DFT results

formula  method  remark  single-step enthalpy barrier at 298 K from separated reactants [kJ mol⁻¹]  ΔG‡ (298 K, 1 bar), one step, relative to separated reactants [kJ mol⁻¹]  ΔG‡ (500 K, 1 bar), one step, relative to separated reactants [kJ mol⁻¹]  ΔG‡ (700 K, 1 bar), one step, relative to separated reactants [kJ mol⁻¹]  ΔS^‡ of the elementary step at 298 K and 1 bar, vs. separated reactants [J/(mol K)]
the gas-phase reaction InBr3 + HF → InFBr2 + HBr  ωB97M-V  not checked against measurements; the saddle lies below the separated products; a lower saddle may have been missed; the barrier from the reactants' complex may be much higher  26.6  65  93  120  -130